Simulation summary

rock-salt ScN (Fm-3m), +0.75% biaxial strain in the (001) plane; PW91; near-Fermi-level density of states (DOS, window half-width ≈ 0.2 eV) 0.021 states/eV per atom; energy difference ΔE with respect to the unstrained lattice 1.572 meV per atom; average in-plane stress (σxx + σyy)/2 (tensile > 0) 3.133 GPa
half-Heusler TiPdGe; DFT-PBEsol; mass per unit volume 7.399 g/cc; nearest-neighbor distance averaged over all atoms 2.548 Å; lattice constant a 5.884 Å; ⟨d⟩ from the Pd site to its 8 NNs 2.548 Å